Computed values

With harmonic transition-state theory on RPBE//rev-vdW-DF2, we obtain for MoCl₅* dissociation into MoCl₄* and Cl* on the Si-terminated (112) surface of tetragonal MoSi₂ with 19.4 preadsorbed Mo atoms per nm² (surface cell area 1.24 nm²) (remark: an adsorbed state may be short-lived; it may split as it lands; the surface itself rearranges; the layer rearranges into a lower form than its reference; the saddle has no imaginary mode on a rigid slab; further bonds break past the saddle) a log10 of the reverse rate coefficient in s⁻¹ per surface site at 300 °C, for unit coverages of the reacting species of -7.0.